Calculated properties

* initially bare TiN(111), ending in Ti, after replacing 6.5 N per nm² by 3 Cl each, reaction N(surface) + 3/2 Cl2(g) → 3 Cl(surface) + 1/2 N2(g), simulation cell with a 0.93 nm² cross-section parallel to the surface: r2SCAN+rVV10 (remark: not checked against measurements; a rebuilt layer, which a real surface needn't reach; r2SCAN+rVV10's magnetism here may be an artefact; the slab may be too thin) ΔEr averaged over coverage from 0 to this value -4.75 eV
* pristine (-111) facet of m-HfO2, surface Hf atom (bonded to 6 O, and to S of the adsorbate; 1.3 Å below the adsorbate-free surface's top heavy atom) beside reacted EtSH (split into C2H5S (on Hf) and H (on O)), adsorbate coverage of 0.76 per nm²: r2SCAN ΔSCF on r2SCAN+rVV10 geometries (remark: its lab check passed, but had no case like this; its calibration, in a metal, may not carry over; other products may be lower; less sure for a transition metal in a compound) Hf 4f7/2 BE (vs. E_vac of the adsorbate-free surface, one-point calibration to experiment) 21.38 eV